DFT results

Q: What does r2SCAN give for an orthorhombic HfVIr(010) slab (Imma, #74)?
A: The E_surf is 3.0 J m-2.

Q: What does G0W0 from r2SCAN give for CsBiHgTe3 (Cmcm)?
A: The calculated E_g^G₀W₀ is 1.22 eV.

Task: estimate the r2SCAN result for Zr7Te (Fm-3m).
Answer: atomic volume 23 Å3/atom

Q: What does r2SCAN+rVV10 give for a neutral Cd vacancy (VCd) in orthorhombic Ba2CdSe3 (Pnma, #62) (Cd-rich limit)?
A: The E_f is 2.9 eV.

Task: estimate the r2SCAN result for tetragonal Hf2Zn3Al3 (P4mm, #99).
Answer: magnetic moment per atom 0.0 Bohr magnetons per atom

Q: What does PBEsol give for a hexagonal ZrTi3(11-21) slab (P63/mmc, #194)?
A: The workfunction is 3.7 eV.

Q: What does r2SCAN give for an orthorhombic CuScSnS3(110) slab (Cmc21, #36)?
A: The E_surf is 0.5 J m-2.

Q: What does r2SCAN, at 300 K with vibrations give for warwickite MgGaO(BO3)?
A: The equilibrium volume at 300 K (r2SCAN + phonons) is 9.51 Å3/atom.

Task: estimate the r2SCAN+rVV10 result for MoIn31Sn16S16 (P2).
Answer: bulk modulus B 43 GPa

Task: estimate the r2SCAN+rVV10 result for hexagonal HoGa3 (P63/mmc, #194).
Answer: elongation ratio of the Wulff shape 1, particle flatness (Wulff model) 1.05, area-weighted mean surface energy from the Wulff construction 1.29 J m-2, formation energy at a particle size of 5 nm -0.405 eV atom⁻¹ and Wulff shape sphericity Ψ 0.97

Task: estimate the r2SCAN result for Sc8Al7CrF48 (R-3).
Answer: crystallographic density D_x 2.93 g/cm^3, energy above the convex hull of competing phases 2 meV/atom and atomisation energy per atom 5.63 eV atom⁻¹

Q: What does r2SCAN give for orthorhombic Rb2LiPO4 (Cmc21, #36)?
A: The hole polaron level above the VBM is 2.16 eV and the energy gain upon hole self-trapping is 0.82 eV.

Q: What does r2SCAN give for monoclinic LiMn2Al8 (Cm, #8)?
A: The atomic volume is 15 Å3/atom.

Task: estimate the the study of doping limits (r2SCAN, against HSE06's band edges) result for orthorhombic Cu8SiS6.
Answer: depth of the n-type pinning level below the bottom of the conduction band 1.17 eV, p-type Fermi-level pinning energy above the valence-band maximum 0.09 eV and doping limit (lesser of n-type and p-type) 0.09 eV

Task: estimate the r2SCAN result for hexagonal Zr2Ge (P-62m, #189).
Answer: formation enthalpy -0.8 eV atom⁻¹

Task: estimate the r2SCAN+U result for triclinic Sr7Cu16NbO24 (P1, #1) (remark: the magnetic order is undecided).
Answer: maximum local moment m_max 0.60 Bohr magnetons and saturation magnetization 0.05 T

Q: What does r2SCAN give for a monoclinic Ag2CdSiTe4(010) slab (Pc, #7)?
A: The ionization potential (IP) is 5.4 eV.

Task: estimate the r2SCAN+U+rVV10 result for Cs3Mn2Cl8 (R-3m).
Answer: atomic volume 32 Å3/atom

Task: estimate the r2SCAN result for orthorhombic Sc4BiSe2 (Cmcm, #63).
Answer: magnetic moment per atom 0.0 Bohr magnetons per atom

Task: estimate the r2SCAN result for the (110) surface of MnFe8 (I4/mmm).
Answer: E_surf 2.3 J m-2

Task: estimate the G0W0 from r2SCAN result for orthorhombic Cs2TeO4 (cesium tellurate) (Pnma, #62).
Answer: calculated E_g^G₀W₀ 6.36 eV

Q: What does r2SCAN give for tetragonal Be35Sn(CN2)36 (I-42m, #121)?
A: The calculated bandgap is 3.1 eV.

Task: estimate the r2SCAN result for an orthorhombic Gd3InSi(311) slab (Cmmm, #65).
Answer: workfunction 3.2 eV

Q: What does r2SCAN give for monoclinic InGa2AlO6 (C2/c, #15)?
A: The crystallographic density D_x is 5.69 g/cm^3, the energy above the convex hull of competing phases is 38 meV/atom and the atomisation energy per atom is 5.17 eV atom⁻¹.